DFT results

Calculations on an In atom (bonded to 5 O; 2.31 Å from the defect) at an O vacancy (charge +2; the missing O was bonded to 3 In and 1 Zn; nearest metals In at 2.2 Å, In at 2.3 Å, Zn at 2.7 Å, In at 2.7 Å and In at 3.4 Å) in amorphous ternary oxide containing indium and zinc in a mole ratio of 5 to 1 with LAK on r2SCAN geometries (remark: such values missed their lab check, which had only other elements; a learned potential made the glass) yield a ¹¹⁵In NQCC (C_Q) of 121 MHz.